First-principles data

gas-phase reaction As(CF3)Cl2 → AsCl2 + CF3 | a collision-limit estimate on ωB97M-V//PBE0-D3(BJ) (remark: not checked against measurements) | log₁₀ of the upper-bound high-pressure-limit rate coefficient in s⁻¹ at 200 °C: -7.1 | log₁₀ of the upper-bound high-pressure-limit rate coefficient in s⁻¹ at 300 °C: -2.5 | log₁₀ of the upper-bound high-pressure-limit rate coefficient in s⁻¹ at 400 °C: 0.6
non-crystalline Al2O3 with 7.2 surface OH groups per square nanometer, reaction [C2H5O]* + MoF6 → F* + [C2H5O]MoF5 at a full inhibitor layer of ethanol (bound by EtOH + OH* → C2H5O* + H2O; 5.4 per nm²), less one molecule per cell,, A = 1.11 nm², P = 10 Pa | transition-state theory on optB88-vdW//r²SCAN+rVV10 (remark: not checked against measurements; from a constrained structure, not a true saddle; one patch of a glass that a learned potential made; the slab has a lower form; with estimated vibrations) | lg(r_net / s⁻¹) per site, competing pathways excluded, T = 250 °C: 3.2 | lg(r_net / s⁻¹) per site, competing pathways excluded, T = 400 °C: 2.3 | lg(r_net / s⁻¹) per site, competing pathways excluded, T = 550 °C: 1.7
bilayer H-MoTe2 with 3R-type AbA BcB stacking, compressive normal stress of 2 GPa across the layers, letters run bottom to top, capital letters denote anions | HSE06 on r²SCAN+rVV10 geometries (remark: not checked against measurements) | valence band splitting at the K point (top two bands): 99 meV | average electrostatic potential at the top-layer atoms relative to the bottom-layer atoms: -78.7 mV
dissociative attachment (e + BaF → Ba + F⁻, gas phase) | CCSD(T)//ωB97X-D3(BJ) (remark: not checked against measurements) | E_th (thermochemical, 0 K): 2.53 eV
bilayer of WSSe (Se-W-S from the bottom) on WSSe (S-W-Se from the bottom) in AbA BaB stacking, site order: bottom to top, uppercase = anion | DFT (LDA) (remark: not checked against measurements) | E_v vs. top-surface vacuum level: -5.877 eV | energy of the conduction band bottom with the top-side vacuum level set to zero: -4.515 eV
L12 LaPb3 [Pm-3m, cubic], r2SCAN-optimized geometry | LAK | ⟨v_F⟩: 9.61 ×10⁵ m/s
an O vacancy in amorphous Ga-Zn oxide (Ga:Zn = 1:2), 156-atom sample no. 2 | DD-PBE0 + transition-state theory with r²SCAN prefactors (remark: a learned potential made the glass; not checked against measurements; corrected for the glass's own relaxation) | lg(D / cm² s⁻¹) at 100 °C, Fermi level at E_C, with trapping at charge 0: -35.6 | lg(D / cm² s⁻¹) at 200 °C, Fermi level at E_C, with trapping at charge 0: -28.6 | lg(D / cm² s⁻¹) at 300 °C, Fermi level at E_C, with trapping at charge 0: -24.0 | lg(D / cm² s⁻¹) at 400 °C, Fermi level at E_C, with trapping at charge 0: -20.7
B20 rhodium monosilicide | DFT-r2SCAN (remark: not checked against measurements) | Si s-orbital share of the PDOS at E_F: 3 % | Si p contribution to the projected density of states at the Fermi level: 24 % | percentage Si d character of the projected density of states at the Fermi level: 1 % | Rh s-orbital share of the PDOS at E_F: 4 % | Rh p contribution to the projected density of states at the Fermi level: 2 % | percentage Rh d character of the projected density of states at the Fermi level: 66 %
H-transfer step from adsorbed CH2OH to the Mo(111) surface, CH2OH* → HCHO* + H* | harmonic transition-state theory on r²SCAN+rVV10//rev-vdW-DF2 (remark: the same calculation in rev-vdW-DF2 missed its lab check on barriers) | 200 °C forward rate constant, log10(k/s⁻¹): 9.6 | 300 °C forward rate constant, log10(k/s⁻¹): 10.2 | 400 °C forward rate constant, log10(k/s⁻¹): 10.6 | lg(k_rev/s⁻¹) at 300 °C, site-normalised, unit coverages: 0.4
diamond-cubic Ge [Fd-3m], interstitial He, in the lowest form on its migration path | DFT-HSE06 (remark: the same calculation in r2SCAN missed its lab check) | elastic dipole P at charge 0, with P_ij = P δ_ij (positive for expansion of the host): 2.0 eV
H_O defect, a single H in place of O, in a-In2O3, in charge state +1, with hydrogen bound to three indium atoms (2.04, 2.08, 2.44 Å) and 2.65 Å from the nearest oxygen | DFT-r2SCAN (remark: a learned potential made the glass; this method's wavenumbers just missed their lab check) | harmonic ν_max of H: 1008 cm⁻¹ | net Bader charge of H: -0.51 e
α-quartz silicon(IV) oxide [P3221, trigonal], carbon-copper pair (C_Si–Cu_i), charge 0, spin 1/2, about C2 symmetry, nucleus: O with 1 C at 1.28 Å and 1 Si at 1.67 Å, 2.82 Å from the atom with the most spin, mean of 2 alike | r²SCAN on HSE06 geometries (remark: in a test radical the isotropic part was over 25% off the all-electron value) | isotropic hyperfine parameter a for ¹⁷O: -16.9 MHz | A_dip(¹⁷O) (A∥ = A_iso + 2A_dip): -7.32 MHz
gas-phase reaction SnCl3(NiPr2) → SnHCl3 + iPrN=CMe2 | r²SCAN-D4//PBE0-D3(BJ) (remark: not checked against measurements) | ΔrH(298 K): 74.3 kJ/mol
elemental silicon, niobium interstitial (Nb_i), most stable configuration of each charge state | DFT-HSE06 (remark: the spin is unsure) | double donor level (1+/2+) above E_v: 0.22 eV | d(E_T − E_V)/dp, +2/+1 level: -16 meV/GPa | d(E_C − E_T)/dp, +2/+1 level: -2 meV/GPa; vs measured: Si (Fd-3m): defect level above the valence band = 0.18 eV (single crystal, for Nb, double donor, interstitial, DLTS)
gas-phase reaction e + CF3CHO → CF3CO + H⁺ + 2e, parent molecule: trifluoroacetaldehyde | B2GP-PLYP-D3(BJ)//ωB97X-D3(BJ) (remark: this method's mean absolute error is over its lab check's limit) | E_th (thermochemical, 0 K): 17.39 eV
interstitial molecular O2 in amorphous InGaZnO4 quenched at 270 K/ps, at the edge of a void, where it stays an S = 1 O2 molecule at net charge 0, one O with no metal neighbor and the other attached to In at 2.52 Å | DFT-HSE06 (remark: a learned potential made the glass; not checked against measurements, and a related check on crystals missed; one site in one model) | defect correlation energy U_eff: 0.52 eV
β-Si3N4(0001) with mixed OH/NH termination (6.0 and 6.0 groups per nm², respectively), reaction O-H* + Ru(EtCp)2 → O-Ru(EtCp)* + EtCpH (Ru(EtCp)2 = bis(ethylcyclopentadienyl)ruthenium), A = 1.50 nm², P = 10 Pa | transition-state theory on optB88-vdW//r²SCAN+rVV10 (remark: r2SCAN+rVV10 missed its lab check on sticking probabilities; the slab has a lower form) | lg(r_net / s⁻¹) per site, competing pathways excluded, T = 150 °C: -14.9 | lg(r_net / s⁻¹) per site, competing pathways excluded, T = 250 °C: -11.0 | lg(r_net / s⁻¹) per site, competing pathways excluded, T = 350 °C: -8.4 | lg(r_net / s⁻¹) per site, competing pathways excluded, T = 450 °C: -6.6
antipolar o-HfO2 (Pbca) with 9.38% Ba cation substitution compensated by 4.69% vacancies on the O sublattice, stress-free, Hf29Ba3O61 SQS supercell, one configuration | DFT (LDA) (remark: not checked against measurements; a more distorted form of the stress-free polar phase is lower) | relative energy (polar Pca2_1 phase = 0): -37.9 meV per formula unit
interstitial O2 in a-Ga2O3, void-adjacent site whose q = 0 configuration is triplet O2 with neither O metal-bound | HISS (remark: a learned potential made the glass; not checked against measurements, and a related check on crystals missed; one site in one model) | transition level (2−/0) below E_c: 1.46 eV | acceptor level (1−/0) below E_c: 1.44 eV | double acceptor level (2−/1−) below E_c: 1.48 eV
an isolated pair of neutral Sn and Cs atoms, lowest electronic state found, relative to the separate atoms | scalar-relativistic PBE0 (remark: not checked against measurements) | two-body interaction energy at 2.4 Å separation: 1.634 eV | two-body interaction energy at 2.6 Å separation: 0.373 eV | two-body interaction energy at 2.8 Å separation: -0.629 eV | two-body interaction energy at 3 Å separation: -1.184 eV
adsorbed CH4 on Co(0001) | rev-vdW-DF2 (remark: this method missed its lab check) | chemisorption or physisorption energy (negative if bound): -0.13 eV
gaseous SnH3(iPr), name: trihydrido(isopropyl)tin | CCSD(T)//ωB97X-D3(BJ) (remark: not checked against measurements) | vertical IE: 9.61 eV | adiabatic ionization energy (AIE) with the cation as a loose complex of fragments: 8.41 eV
the aqueous cleavage of the Ga-As bond of GaCl2(H2O)-AsH2 (a cluster model of GaAs) by HBr, 3 further explicit waters, etchant at 1 mol/L, its parts already together, a path on which the metal first binds the new group | ωB97M-V/C-PCM//B3LYP-D4 (remark: this method missed its lab check; includes the metal's uptake of water; the metal may hold too few waters) | Gibbs energy change ΔG for forming the prereaction complex from the separated reactants at 25 °C: 10.4 kJ/mol | TS1 Gibbs energy minus the sum of the isolated reactant Gibbs energies (H transfer, T = 25 °C): 56.3 kJ/mol | Gibbs energy of the first intermediate relative to the separated reactants (with the bond whole and no new group other than water on the metal, 25 °C): 38.9 kJ/mol | ΔG_TS2 relative to the free reactants (Ga-Br bond forming, T = 25 °C): 34.0 kJ/mol | relative Gibbs energy ΔG of INT2 (bond uncleaved, incoming non-water group bound to the metal, 25 °C, separated reactants as zero): 29.7 kJ/mol | ΔG_PC relative to isolated reactants (T = 25 °C): -25.3 kJ/mol
gaseous PMe2(NCO), name: (isocyanato)dimethylphosphine | PBE0-D3(BJ)//ωB97X-D3(BJ) (remark: not checked against measurements; the ion is at best metastable) | anion VDE (anion is a weakly bound complex of fragments): 3.61 eV